ZnCN₂ (zinc carbodiimide) in I4̄2d, (110) surface, 9.3 Å thin film by PET-OMAD-S+D3(BJ) (machine-learned potential) => surface energy 0.49 J/m²
GaB₄AsP₃Sb in P1 by PBEsol => calculated band gap 0.88 eV
TaNbC2 in P31m, neutral Nb vacancy (3-fold site), 36-atom cell by r2SCAN => mean outward shift of the defect site's first shell of neighbours 0.440 Å, largest shift of a host atom 0.443 Å
Ga₃In₂As₃Sb₂ in Cm by optB88-vdW => calculated gap between filled and empty levels 0.000 eV